Simulation summary

Crystal & Case & Method & Remark & Result \\
\hline
(0001) surface of β-Si$_3$N$_4$ with NH$_2$ and NH coverages of 6.0 and 6.0 nm⁻² & surface N atom (bonded to 2 H and Si, and to Fe of the adsorbate; donating an H bond to N; level with the adsorbate-free surface's top heavy atom) beside the adsorbed product of the step Fe(CO)5 → Fe(CO)4* + CO, surface coverage 0.67 nm⁻² & r2SCAN ΔSCF on r2SCAN+rVV10 geometries & its lab check passed, but had no case like this; the product may have lower forms; less sure, as electrons probably drifted into a level that the hole pulls down & N 1s binding energy (referenced to the vacuum level of the adsorbate-free surface, calibrated to one measured line) 402.60 eV; N 1s binding energy shift relative to the substrate peak 2.18 eV; final-state (screening) contribution to the N 1s binding energy shift from the substrate line 0.37 eV \\
hydroxylated m-HfO$_2$($\bar{1}$11) slab with 2.3 singly coordinated and 2.3 bridge-bonded OH groups per nm² of surface & N atom (bonded to 2 C and Sn, and to Hf of the surface; one of 2 alike) of intact adsorbed Sn(NMe2)4, surface coverage 0.76 nm⁻² & HSE06 ΔSCF on r2SCAN+rVV10 geometries & its lab check passed, but had no case like this; at best metastable, as a reacted form is lower & N 1s binding energy (referenced to the vacuum level of the adsorbate-free surface, calibrated to one measured line) 403.31 eV \\